Calculated properties

HSE06 gives Au2KRbSSe (Amm2) (+1% (001) biaxial strain, out-of-plane dimension fixed) a calculated VBM–CBM gap of 2.85 eV.
PET-OMat-S (machine-learned potential) gives AlMg2Zr2 (I4/mmm) a volume of 21.2 A^3/atom.
SevenNet-l3i5+D3(BJ) (machine-learned potential) predicts that O5Ta2 (Pmmn) ((001)-plane biaxial strain: +1.5%) has an energy relative to the unstrained structure of 10.47 meV per atom and an average in-plane stress (tensile positive) of 7.709 GPa.
PBEsol+SOC gives Al3GaGe4Mn4 (I4mm) a magnetization M of 0.70 μB per atom.
r²SCAN+D3(BJ) gives Hf2SSe5Sn (P3m1) a length of lattice vector a of 3.753 Å, a length of lattice vector c of 18.54 Å, a ρ of 6.625 g/cm³ and an average nearest-neighbor distance of 2.652 Å.
vdW-DF2 predicts that Mg3Pd6Ti2Zr (Immm) has a N(E) within ~0.4 eV of E_F of 0.878 states/eV per atom.
MACE-MPA-0 (machine-learned potential) gives BiHf2NaO6 (Imm2) a lowest optical-branch frequency at the BZ center (negative for an imaginary mode) of -30.65 cm⁻¹.
LAK gives MnNi3S4 (P-43m) ((110)-plane biaxial strain: -0.75%) a N(E) within ~0.2 eV of E_F of 0.557 states/eV per atom.
PET-OMat-S (machine-learned potential) gives AlCaPd3Zn (P2/m) a Hill shear modulus of 41.89 GPa, a VRH-averaged elastic modulus E of 110.0 GPa, a ν (Hill average) of 0.312, a polycrystalline longitudinal sound velocity of 4.702 km/s, an isotropic aggregate V_S of 2.456 km/s and a Debye characteristic temperature from elastic data of 312.1 K.
WC gives HfMg2N4Ti (P2/m) (+1.5% axial strain in the [001] direction) a calculated VBM–CBM gap of 0.59 eV.
LDA gives BeHgS2 (P-4m2) a hole conductivity effective mass (directional harmonic mean) of 0.299 m0, a Hill shear modulus of 32.15 GPa, a VRH-averaged elastic modulus E of 85.28 GPa, a C11 of 124.5 GPa and a C12 of 42.88 GPa.
r²SCAN predicts that Na2YSbO4 (P2/m) has a ⟨d_NN⟩ (Sb site, 6-fold coordination) of 2.342 Å.